Within PBEsol+SOC, substitutional palladium on the silicon site (Pd$_{Si}$) (site 1 of 2) in monoclinic silicon dioxide [C2/m, monoclinic] (1 out of 12) is found to have a calculated largest energy gap near the Fermi level of 2.979 eV and a calculated highest occupied to lowest unoccupied eigenvalue gap of 0.262 eV. Experimentally, undoped SiO2 (phase not stated) has a band gap of 9.0 eV (300 K).